DFT results

## orthorhombic Rh₂Si (space group #62), substitutional C (C_Si) in the off-centre configuration
RPBE + defect scattering theory results
remark: not checked against measurements
direction-averaged residual resistivity per atomic percent in the dilute limit: 37.0 μΩ cm per at.%

## gaseous SiCl3(StBu), name: (tert-butanethiolato)trichlorosilane
ωB97M-V without VV10//ωB97X-D3(BJ) results
remark: not checked against measurements
isotropic static electronic polarizability: 20.1 Å^3